Simulation summary

Rh(acac)(CO)₂/Al(CH₃)₃ thermal ALD process for Rh on Rh(100), doses: 10 Pa for 2 s then 100 Pa for 10 s, with 5 s purges, acac: acetylacetonate | a mean-field microkinetic model on optB88-vdW//rev-vdW-DF2 (worse than guessing on published processes) (remark: this model missed its lab check; the model has no sink for the precursor's carbon, so any that stays limits growth; saturation is unsure, as dense layers rebuild the surface; no growth of Rh, with solid C favoured; that may be false, as this functional puts deposition too far uphill) | net Rh growth per cycle (100 °C): 0.00 atoms/nm² | net Rh growth per cycle (200 °C): 0.00 atoms/nm² | net Rh growth per cycle (300 °C): 0.00 atoms/nm² | net Rh growth per cycle (400 °C): 0.00 atoms/nm²